DFT results

Within r²SCAN, the (10-1) surface of Ca2CrWO6 [P21/c] is found to have a surface energy of 1.24 J/m². Within r²SCAN, the (111) Ba₇Sr₈TaO₄(O₂)₁₄ surface [P1, #1] is found to have a surface energy of 0.44 J/m². Within r²SCAN, the (101̄1) Ba₃ZnNb₂O₉ surface [P3̄m1, #164] is found to have a surface energy of 1.10 J/m². Within r2SCAN+rVV10, the (101) Ba₃MgTl surface [Pmc2₁, #26] is found to have a surface energy of 0.52 J/m². Within r2SCAN+rVV10, the (0001) surface of LaGeI [P-3m1] is found to have a surface energy of 0.11 J/m². the (110) BeGeAs₂ surface [I4̄2d, #122] was studied in r²SCAN, where its surface energy equals 0.92 J/m². the (010) CeRhGa surface [Pnma, #62] was studied in r²SCAN, where its surface energy equals 1.17 J/m². Within r²SCAN, the (001) CaTi₂N₃ surface [Immm, #71] is found to have a surface energy of 1.50 J/m². the (110) La₆MgCo₂ surface [Immm, #71] (nonmagnetic calculation) was studied in r²SCAN, where its surface energy equals 0.71 J/m². Within r²SCAN, the (113) MgPd₅Sb surface [P4/mmm, #123] is found to have a surface energy of 1.37 J/m². Within r²SCAN, the (211) surface of ZrTaTc2 [Fm-3m] is found to have a surface energy of 2.92 J/m². Within r2SCAN+rVV10, the (311) ordered Ga₀.₈₇₅Al₀.₁₂₅Sb surface [F4̄3m, #216] is found to have a surface energy of 0.77 J/m².